PtAl3 (P-3m1), on the lattice of CuAl3
functional: hybrid DFT (HSE06)
calculated band gap: 0.00 eV